First-principles data

compound & space group & case & theory & remark & result \\
\hline
L12 Pd3Fe & Pm-3m & (111) surface, 8.8 Å film & DFT-PBEsol & - & average DOS within approximately ±0.2 eV of the Fermi level 0.846 states/eV per atom; spin polarization near the Fermi level -46.08 %; max. atomic spin moment m$_s$ 3.212 Bohr magnetons \\
RuMo(110) & Pm-3m & 13.2 Å thick & DFT-PBEsol & doubtful: the cells may differ in a second way, such as a distortion that only some of them made, so their differences needn't come from the stated change & average DOS within approximately ±0.2 eV of the Fermi level 1.255 states/eV per atom \\
Fe3Co & Immm & - & DFT (LDA) & - & average DOS within approximately ±0.2 eV of the Fermi level 0.482 states/eV per atom; average Fermi velocity 4.624 10⁵ m/s; spin polarization near the Fermi level -23.46 %; max. atomic spin moment m$_s$ 2.650 Bohr magnetons \\
MnP & Pnma & (100) surface, 5.1 Å film & DFT-PBEsol & - & average DOS within approximately ±0.2 eV of the Fermi level 0.717 states/eV per atom; spin polarization near the Fermi level -15.29 %; max. atomic spin moment m$_s$ 2.211 Bohr magnetons \\
B2 ZnAu(110) & - & 13.5 Å thick & DFT (r2SCAN) & - & average DOS within approximately ±0.2 eV of the Fermi level 0.290 states/eV per atom \\
tetragonal WSi$_2$(001) & I4/mmm & 7.8 Å thick & DFT-PBE & - & average DOS within approximately ±0.2 eV of the Fermi level 0.572 states/eV per atom \\
CoNiSi$_4$(11-20) & R-3m & 7.6 Å thick & DFT-PBE & doubtful & average DOS within approximately ±0.2 eV of the Fermi level 0.403 states/eV per atom \\
C54 TiSi2 & Fddd & (010) surface, 10.2 Å film & vdW-DF-C09 & - & average DOS within approximately ±0.2 eV of the Fermi level 0.559 states/eV per atom \\